First-principles data

Within rev-vdW-DF2, SiH3N(CH3)2 adsorbed on Co/Si-terminated CoSi(100) precovered with 3.2 Me-amd per nm² (1.56 nm² cell, Me-amd: N,N'-dimethylacetamidinate) (remark: it may split as it lands; the layer has a lower arrangement that the search missed) is found to have a minimum bond length from adsorbed-species silicon to surface cobalt of 2.33 angstrom, a shortest adsorbate-surface Si-Si bond length of 2.60 angstrom, a minimum bond length from adsorbed-species hydrogen to surface cobalt of 1.54 angstrom, a d_max(C-N) within the adsorbate of 1.45 angstrom, a d(N–Si) in the adsorbate of 1.77 angstrom and a d_max(Si-H) within the adsorbate of 1.75 angstrom.